Calculated properties

PBE0@PBE predicts that AlB3N4 (space group Pm, No. 6) (+3.6% shear strain between [100] and [010]) has a computed lowest direct bandgap of 5.712 eV.
HSEsol gives AlBO3 (space group R-3c, No. 167) (on the lattice of ScBO3) a computed lowest direct bandgap of 5.580 eV.